r²SCAN predicts that substitutional P_Si at the coincidence-site interface of C54-structure TiSi2(001) with TiN(111) terminated by Ti (substitution for Si, distance to interface plane 1.2 Å, 1 solute/1.38 nm², 7:19 surface cells, twisted by 4.2°, TiN strained by -3.1% and -3.6% in plane, shortest axis a and longest c) (remark: not checked against measurements; an idealized interface, with no sites tried inside the TiN; may not be fully relaxed; the host has moments that may be an artifact; the interface was relaxed in a higher electronic state) has a ΔE_seg from a substitutional site in bulk TiSi2 (negative = attractive) of -0.05 eV.

r²SCAN gives Zr-for-Ti substitution at the (113) twin interface in TiSi2 with the C54 structure (substituting on the most open Ti site, one solute atom per 0.72 nm², with a the shortest axis and c the longest) (remark: not checked against measurements) a ΔE_seg from a substitutional site in bulk TiSi2 (negative = attractive) of -0.39 eV.

r²SCAN gives W substituting for Ti at the coincidence interface of C54 TiSi2(001) with Si-terminated 3C-SiC(111) (substituting on the most open Ti site, one solute atom per 0.59 nm², matched at 3:7 surface cells, rotated by 10.7°, SiC strained by 1.6% and 1%, with a the shortest axis and c the longest) (remark: not checked against measurements; an idealized interface, with no sites tried inside the SiC) a ΔE_seg from a substitutional site in bulk TiSi2 (negative = attractive) of 0.52 eV.

r²SCAN+rVV10 predicts that W replacing Ti at the bilayer graphene/C54 TiSi2(001) coincidence interface (1 solute/0.59 nm², 1:4 surface cells, twisted by 0.1°, graphene strained by -2.8% and -3.4% in plane, shortest axis a and longest c) (remark: not checked against measurements; an idealized interface, with no sites tried inside the graphene) has a minimum segregation energy over all sites, relative to a substitutional site in bulk TiSi2 (negative if bound) of 0.18 eV.